Computed values

Sn2Ge3 [I41]; DFT (PBEsol); density of states within about 0.4 eV of the Fermi energy 0.068 states/eV per atom
orthorhombic ordered ZnS₀.₂₅Te₀.₇₅ [Amm2]; PBEsol+D3; theoretical max. energy gap near E_F 0.617 eV; theoretical energy separation between the highest filled and lowest empty states 0.617 eV
MgO, Ag(Mg) center, 1 out of 16; SevenNet-0+D3(BJ) (machine-learned potential); substitution energy 6.2 eV
trigonal ordered Hf₂BiSb₀.₅P₀.₅ [P3̄m1], As(Sb) center, 1 out of 4; DFT (PBEsol) (remark: doubtful); substitution energy -1.6 eV